DFT results

| Crystal | System | Method | Remark | ¹⁷O quadrupolar coupling constant C_Q [MHz] |
|---|---|---|---|---|
| InGaZnO<sub>4</sub> (amorphous) | O atom (bonded to 1 In, 1 Ga and 1 Zn; to 2 In, 1 Ga and 1 Zn without the defect; 2.61 Å from the defect) at an O vacancy (charge 0; the missing O was bonded to 1 In, 1 Ga and 1 Zn; nearest metals In at 1.6 Å, Ga at 1.6 Å, Zn at 2.7 Å, Zn at 3.1 Å and Ga at 3.4 Å) | HSE06 on r²SCAN geometries | such values missed their lab check; a learned potential made the glass | 3.61 |